First-principles data

WSiC2 (space group P63mc) by LDA -> D(E) averaged from about 0.4 eV below to about 0.4 eV above EF 0.394 states/eV per atom
NbSF₂ (space group P4/mmm) by PBE (remark: doubtful) -> D(E) averaged from about 0.4 eV below to about 0.4 eV above EF 0.476 states/eV per atom
LaPtGe (space group I4₁md) by r2SCAN+rVV10 -> D(E) averaged from about 0.4 eV below to about 0.4 eV above EF 0.595 states/eV per atom
WGeSi (space group I4mm) by TPSS -> D(E) averaged from about 0.4 eV below to about 0.4 eV above EF 0.200 states/eV per atom